Computed values

| Crystal | Case | Functional | Remark | Result |
|---|---|---|---|---|
| V_GaH_2 complex near the Al2SiO5/GaN(0001) interface | interface 1 (Al2SiO5 on Ga-polar GaN(0001)), 3.5 Å into the GaN | HSE06 hybrid DFT | one site in one model | spin-only total magnetic moment of the supercell, charge state -1 0.00 μ_B |
| As adsorbed on free-standing single-layer 2H-MoS2 | - | HSE06 hybrid DFT | the same atoms are lower as another defect; such sites, shapes and spins missed their lab check | total spin moment, charge state +1 2 μ_B; nearest-neighbor As–S distance in charge state +1 2.24 Å; h_As above the outer atomic plane (q = +1) 2.20 Å; Bader charge of the As atom in charge state +1 0.55 e; total spin moment, charge state 0 1 μ_B; nearest-neighbor As–S distance in charge state 0 2.16 Å |
| interstitial O near the a-HfO2/a-SiO2 interface | depth of 5.3 Å in amorphous HfO2 from interface 1, 2 O neighbor(s) in charge state +2, 3 Hf neighbor(s) in charge state -2 | HSE06 hybrid DFT | one site in one model; the defect moves or rebonds away from this site | spin-only total magnetic moment of the supercell, charge state 0 0.00 μ_B; closest-neighbor bond length of the O atom, to Hf, charge state 0 2.072 Å; IAO charge on the oxygen atom (q = 0) -0.80 e |
| indium on the hafnium site near the interface of a-HfO2 on a-In3GaZn2O8 | a-HfO2 side, 0.7 Å from interface 2, site with 8 O nearest neighbors | HSE06 hybrid DFT | one site in one model | spin-only total magnetic moment of the supercell, charge state -1 0.00 μ_B; closest-neighbor bond length of the In atom, to O, charge state -1 2.114 Å; IAO charge on the indium atom (q = -1) 1.15 e |
| zinc on the aluminum site near the interface of a-Al2O3 on a-InGaZnO4 | a-Al2O3 side, 5.0 Å from interface 1, site with 5 O nearest neighbors | HSE06 hybrid DFT | one site in one model | spin-only total magnetic moment of the supercell, charge state -1 0.00 μ_B; closest-neighbor bond length of the Zn atom, to O, charge state -1 1.922 Å; IAO charge on the zinc atom (q = -1) 1.56 e |
| O dangling bond (backed by one Ge) with F in place of the O near the interface of GeO2 on Ge(001) (model 2) | distance from interface 2 into the amorphous GeO2: 4.3 Å | HSE06 hybrid DFT | one site in one model | spin-only total magnetic moment of the supercell, charge state 0 0.00 μ_B; closest-neighbor bond length of the F atom, to Ge, charge state 0 1.713 Å; IAO charge on the fluorine atom (q = 0) -0.53 e |
| Zn on Al's site near the interface of amorphous Al2O3 on amorphous InGa3Zn2O8 | 0.7 Å into the amorphous Al2O3 from interface 1, at a site bonded to 6 O | HSE06 hybrid DFT | one site in one model | spin-only total magnetic moment of the supercell, charge state +1 0.00 μ_B; closest-neighbor bond length of the Zn atom, to O, charge state +1 1.917 Å; IAO charge on the zinc atom (q = +1) 1.56 e |
| a Si dangling bond (backed by three O) with added F near the interface of SiO2 on Si(111) | 4.8 Å into the amorphous SiO2 from interface 2 | HSE06 hybrid DFT | one site in one model | spin-only total magnetic moment of the supercell, charge state 0 0.00 μ_B; closest-neighbor bond length of the F atom, to Si, charge state 0 1.571 Å; IAO charge on the fluorine atom (q = 0) -0.53 e |
| near-interface P vacancy in a pseudomorphic In0.5Ga0.5P/GaAs(001) heterostructure | 6.3 Å into In0.5Ga0.5P from interface 1, local environment 2 Ga + 2 In | HSE06 hybrid DFT | one site in one model | spin-only total magnetic moment of the supercell, charge state 0 1 μ_B; minimum In–In distance across the vacancy (q = 0) 3.00 Å; Hirshfeld spin moment of the Ga atom carrying the most spin, charge state 0 0.35 μ_B |
| an O vacancy near the interface of amorphous La2O3 on amorphous HfO2 | 3.2 Å into the amorphous HfO2 from interface 2, at a site bonded to 3 Hf | HSE06 hybrid DFT | one site in one model | spin-only total magnetic moment of the supercell, charge state -2 0.00 μ_B; minimum Hf–Hf distance across the vacancy (q = -2) 3.17 Å |
| Ge replacing Zn, plus added H, near the interface of an amorphous HfO2 layer on amorphous InGaZn4O7 | distance from interface 1 into the amorphous InGaZn4O7: 1.7 Å | HSE06 hybrid DFT | one site in one model | spin-only total magnetic moment of the supercell, charge state +3 0.00 μ_B |
| O vacancy with 2 N in place of 2 O beside it near the interface of amorphous HfO2 on amorphous In2O3 | distance from interface 1 into the amorphous In2O3: 6.5 Å | HSE06 hybrid DFT | one site in one model; involves a charge at which two N have bonded as N2 or its anion; the defect moves or rebonds away from this site | spin-only total magnetic moment of the supercell, charge state +6 0.00 μ_B |
| interstitial Si near the interface of Si4O5N2 on Si(001) | 0.3 Å into the amorphous Si4O5N2 from interface 1, bonded to 1 N + 3 Si at charge +2, bonded to 1 O + 2 Si at charge -2 | HSE06 hybrid DFT | one site in one model | spin-only total magnetic moment of the supercell, charge state 0 0.00 μ_B; closest-neighbor bond length of the Si atom, to O, charge state 0 1.633 Å; IAO charge on the silicon atom (q = 0) 0.86 e |
| an S vacancy with added 2 H near the interface of amorphous SiO2 on monolayer MoS2 | 1.5 Å into the monolayer MoS2 from interface 1 | HSE06+D3(BJ) | one site in one model | spin-only total magnetic moment of the supercell, charge state -2 0.00 μ_B |
| interstitial C near the interface of Al2O3 on 4H-SiC(0001) | 5.4 Å into the 4H-SiC from interface 2, the C face, (000-1), of 4H-SiC against Al2O3, bonded to 1 C + 2 Si at charge +2, bonded to 4 Si at charge -2 | HSE06 hybrid DFT | one site in one model | spin-only total magnetic moment of the supercell, charge state 0 2 μ_B; length of the shortest bond formed by the C atom, with C, in the 0 charge state 1.363 Å; IAO charge on the carbon atom (q = 0) -0.61 e; Hirshfeld spin moment of the C atom carrying the most spin, charge state 0 0.54 μ_B |
| a C dangling bond (backed by three Si) with Al in place of the C near the interface of SiO2 on the polar faces of 4H-SiC | 0.9 Å into the 4H-SiC from interface 2, the C face, (000-1), of 4H-SiC against SiO2 | HSE06 hybrid DFT | one site in one model; its depth differs with its charge | spin-only total magnetic moment of the supercell, charge state +3 1 μ_B; closest-neighbor bond length of the Al atom, to O, charge state +3 1.877 Å; IAO charge on the aluminum atom (q = +3) 0.90 e; Hirshfeld spin moment of the Al atom carrying the most spin, charge state +3 0.51 μ_B |